First-principles data

At the DFT-r2SCAN level, aluminum tantalate in C2/m shows an electron self-trapping energy of 0.38 eV, an electron polaron level below the CBM of 1.31 eV and an E_ST (electron localised on a metal or metalloid) of 0.38 eV. At the DFT-r2SCAN level, MgZrO3 in R-3 shows an electron self-trapping energy of 0.71 eV, an electron polaron level below the CBM of 1.95 eV and an E_ST (electron localised on a metal or metalloid) of 0.71 eV.